Calculated properties

HSE run on AlTaO4 in C2/m, Ta vacancy finished: transition level above valence band (+2/+1) = 0.60 eV, transition level below conduction band (+2/+1) = 5.14 eV, transition level above valence band (+1/0) = 1.51 eV, transition level below conduction band (+1/0) = 4.24 eV, transition level above valence band (0/-1) = 1.99 eV, transition level below conduction band (0/-1) = 3.76 eV
HSE run on HfO2 in Pca21, Si on Hf's site next to Ta on Hf's site finished: transition level above valence band (+2/+1) = 0.83 eV, transition level below conduction band (+2/+1) = 5.26 eV, transition level above valence band (+1/-1) = 4.83 eV, transition level below conduction band (+1/-1) = 1.26 eV, transition level above valence band (-1/-2) = 5.15 eV, transition level below conduction band (-1/-2) = 0.94 eV
r2SCAN with HSE06 band edges run on m-ZrO₂, Tiᵢ center finished: transition level above valence band (+1/0) = 4.45 eV, transition level below conduction band (+1/0) = 0.76 eV, transition level above valence band (0/-1) = 4.63 eV, transition level below conduction band (0/-1) = 0.58 eV, transition level above valence band (-1/-2) = 4.96 eV, transition level below conduction band (-1/-2) = 0.24 eV
DD-RSH-CAM run on ordered Sb₂Se₁.₅S₁.₅ in Pmc2₁, Hᵢ center finished: transition level above valence band (+1/-1) = 1.15 eV, transition level below conduction band (+1/-1) = 0.29 eV
r2SCAN with HSE06 band edges run on benitoite-type BaSi₄O₉, Al(Si) center, crystallographic site 2c: x/a = 1/3, y/b = 2/3, z/c = 0 (remark: further charges may be stable) finished: transition level above valence band (0/-1) = 1.49 eV, transition level below conduction band (0/-1) = 4.70 eV
r2SCAN with HSE06 band edges run on MgGeN2 in Cm, C on N's site, site 2a at 0.2 0 0.09 finished: transition level above valence band (0/-1) = 1.23 eV, transition level below conduction band (0/-1) = 1.53 eV
HSE run on HgP2 in Pna21, S on P's site, site 4a at 0.01 0.73 0.15 finished: transition level above valence band (+1/-1) = 1.50 eV, transition level below conduction band (+1/-1) = 0.42 eV
r2SCAN with HSE06 band edges run on AlF3 in Pm-3m, F vacancy (remark: The perfect crystal gains by a distortion that a defect or a carrier set off in another calculation, so it is probably unstable at 0 K, and these numbers are for the undistorted form) finished: transition level above valence band (+1/0) = 6.98 eV, transition level below conduction band (+1/0) = 3.13 eV, transition level above valence band (0/-1) = 7.70 eV, transition level below conduction band (0/-1) = 2.41 eV
r2SCAN+rVV10 with HSE06 band edges run on Ga₄GeSb₂Te in I4̄2m, Hᵢ center finished: transition level above valence band (+1/-1) = 0.40 eV, transition level below conduction band (+1/-1) = 0.51 eV
HSE run on Cd4Te3S in Pmn21, In on Cd's site, site 2a at 0 0.83 0.46 finished: transition level above valence band (+1/0) = 1.62 eV, transition level below conduction band (+1/0) = 0.02 eV
r2SCAN with HSE06 band edges run on β-Sr2SiO4 in P21/c, interstitial H finished: transition level above valence band (+1/-1) = 4.22 eV, transition level below conduction band (+1/-1) = 2.12 eV
HSE run on Ca₃P₂O₈ in R3̄m, Cl(O) center, Wyckoff site 18h, x = 0.16, y = 0.84, z = 0.57 finished: transition level above valence band (+1/-1) = 4.85 eV, transition level below conduction band (+1/-1) = 2.63 eV